First-principles data

- reaction SiF4(g) + SiH4(g) → SiH3SiF3(g) + HF(g): r2SCAN-D4//ωB97X-D3(BJ) (remark: not checked against measurements) enthalpy of the singlet transition state relative to the separated reactants at 298 K 267.4 kJ mol⁻¹